monoclinic CdC6O4Cl2·3H2O (No. 15)
functional: r²SCAN+rVV10
average Bader charge of Cd: 1.43 e
average Bader charge of H: 0.64 e
average Bader charge of C: 0.63 e
average Bader charge of O: -1.22 e
average Bader charge of Cl: -0.22 e

orthorhombic MgNiMoO9P2 (No. 62)
functional: r²SCAN+U
average Bader charge of Mg: 1.81 e
average Bader charge of Ni: 1.39 e
average Bader charge of Mo: 2.41 e
average Bader charge of P: 3.89 e
average Bader charge of O: -1.49 e

rhombohedral In2Mg15Ba2 (No. 166)
functional: r²SCAN
average Bader charge of Ba: 1.06 e
average Bader charge of In: -1.65 e

tetragonal AgCu6 (No. 139)
functional: r²SCAN
average Bader charge of Cu: 0.01 e
average Bader charge of Ag: -0.09 e

hexagonal Mg3BN3 (No. 176)
functional: r²SCAN
average Bader charge of Mg: 1.70 e
average Bader charge of B: 2.14 e
average Bader charge of N: -2.42 e

C14 Zn2Ti
functional: r²SCAN
average Bader charge of Ti: 1.11 e
average Bader charge of Zn: -0.56 e

monoclinic ZnSr4N (No. 12)
functional: r²SCAN+rVV10
average Bader charge of Sr: 0.90 e
average Bader charge of Zn: -1.55 e
average Bader charge of N: -2.07 e

monoclinic TcNa3KO5 (No. 12)
functional: r²SCAN
average Bader charge of K: 0.85 e
average Bader charge of Na: 0.87 e
average Bader charge of Tc: 2.42 e
average Bader charge of O: -1.18 e